Crystal & System & Theory & Remark & Reactive adsorption energy from the gas (negative if exothermic) [eV] \\
\hline
InMe3 adsorbed on bare amorphous HfO2 & coverage 0.84 per nm², reacted: split into InC2H6 (on O) and CH3 (on Hf), 1 In-C bond opened & RPBE-D3//r2SCAN+rVV10 & not checked against measurements; one small patch, and a learned potential made the glass; other products may be lower & -1.63 \\
Ti(NMe2)4 adsorbed on bare β-Si3N4(0001) & coverage 0.67 per nm², reacted: split into TiC6H18N3 (on N and Si) and C2H6N (on Si), 1 Ti-N bond opened & RPBE-D3//r2SCAN+rVV10 & not checked against measurements; the surface is metastable, as it has a lower form; other products may be lower & -6.00 \\
Ti(NMe2)4 adsorbed on bare rutile TiO2(110) & coverage 0.87 per nm², reacted: split into TiC6H18N3 (on O and Ti) and C2H6N (on Ti), 1 Ti-N bond opened & HSE06-D3//r2SCAN+rVV10 & not checked against measurements; depends on the slab's thickness; other products may be lower & -3.68 \\
SiHCl3 on unpassivated, bare Al(111) & coverage 0.91 per nm², reacted: split into SiHCl2 (on Al) and Cl (on Al), 1 Si-Cl bond opened & rev-vdW-DF2 & the same calculation in r2SCAN+rVV10 missed its lab check; other products may be lower & -1.09 \\